Calculated properties

The Ta self-interstitial in TaAl3 (I4/mmm) ((Ta-Al)_Al dumbbell interstitial in the D0_22 lattice, axis roughly ∥ ⟨001⟩) was studied in r2SCAN + dilute-defect thermodynamics with r2SCAN vibrations (remark: not checked against measurements), where its log10 ceq (per lattice site) at 400 °C, stoichiometric composition equals -51.2, its log₁₀ of the thermal-equilibrium defect concentration per lattice site at 400 °C for an 0.2 at.% Al excess equals -58.6 and its log₁₀ of the thermal-equilibrium defect concentration per lattice site at 400 °C for an 0.2 at.% Ta excess equals -45.6.